Calculated properties

[r2SCAN meta-GGA] Y2AgCuO4 (space group Pmm2, No. 25): ΔHf = -2.54 eV/atom
[r2SCAN+U] TiNb2O4 (space group R-3m, No. 166): ΔHf = -2.49 eV/atom